With r2SCAN+rVV10, we obtain for the reaction PH3(g) → PH2* + H* (dissociative adsorption) at the two atoms of one dimer (bare Ge and bare Ge) on clean Ge(001)-(2×1) (surface cell area 2.56 nm²) a transition-state interatomic distance of the P–Ge bond made in the reaction of 2.36 Å, a transition-state interatomic distance of the H–Ge bond made in the reaction of 1.94 Å, a R(P-H) in the transition-state geometry, bond broken of 1.64 Å and a minimum possible magnitude of the imaginary frequency at the saddle point of 885 cm⁻¹.
With r2SCAN+rVV10, we obtain for the reaction PH3(g) → PH2* + H* (dissociative adsorption) at two bonded surface atoms (bare Ge and bare Ge) on H-terminated Si(110) except at the reaction site (surface cell area 1.25 nm²) a transition-state interatomic distance of the P–Ge bond made in the reaction of 2.34 Å, a transition-state interatomic distance of the H–Ge bond made in the reaction of 1.96 Å, a R(P-H) in the transition-state geometry, bond broken of 1.65 Å and a minimum possible magnitude of the imaginary frequency at the saddle point of 881 cm⁻¹.